Computed values

r2SCAN+rVV10 with HSE06 band edges predicts that Si(111) with a Sb2Te2Se(0001) overlayer has a band offset VBM(Sb2Te2Se) − VBM(Si) of 0.314 eV and a band offset CBM(Sb2Te2Se) − CBM(Si) of -0.595 eV.
r2SCAN meta-GGA predicts that Be3Ru on an a-HfO2 substrate (remark: a learned potential made the glass) has a vacuum work function of the separated metal slab of 4.01 eV and a work of adhesion Wad for rigid separation of 3.53 J/m^2.
r2SCAN meta-GGA predicts that Ni2PdSi [Cmcm] has a cell volume per atom of 12.1 Å^3/atom.
HSE06 with spin–orbit coupling predicts that an AlAs1−xPx (x = 0.125)/AlP1−xSbx (x = 0.25) heterostructure, coherently strained to (001)-oriented GaAs has a band offset VBM(AlAs0.875P0.125) − VBM(AlP0.75Sb0.25) of -0.275 eV and a calculated energy gap of AlAs0.875P0.125 of 1.97 eV.
r2SCAN+rVV10 predicts that the t-HfO2(100)/Ca2Ta2O7(110) interface, fit 3 has a W_sep of 2.00 J/m^2, a minimum distance across the interface d_min of 1.94 angstrom and an interface dipole (ID) of -0.880 eV.
r2SCAN meta-GGA predicts that AlBTa [#63] has a cell volume per atom of 12.4 Å^3/atom.
r2SCAN+rVV10 gives the TiSi2(010) (Cmcm)/K3Sb(0001) interface (remark: this method failed a lab check: work of separation) a W_sep of 0.718 J/m^2.
HSE06 with r2SCAN's spin-orbit shift predicts that WSeTe on MoSe2 has a calculated energy gap of MoSe2 of 1.79 eV and a calculated energy gap of WSeTe of 1.49 eV.